[HSE06] tetragonal hafnium(IV) oxide, Ag-on-Hf substitution (remark: a further charge may be stable): maximum stable charge state, q_max = 1 e, minimum stable charge q_min = -4 e
[DD-RSH-CAM] cubic scandium sesquioxide (Ia3̄), B-on-O substitution: maximum stable charge state, q_max = 5 e, minimum stable charge q_min = -3 e
[r²SCAN with HSE06 band edges] diamond-cubic Ge (Fd-3m), Li on Ge's site (remark: a further charge may be stable; this method missed its lab check): maximum stable charge state, q_max = 0.00 e
[r²SCAN with HSE06 band edges] ordered Ga₀.₂₅Al₀.₇₅P (P4̄3m), Pt-on-Ga substitution, an ordered alloy (remark: a charge may not be stable): maximum stable charge state, q_max = 2 e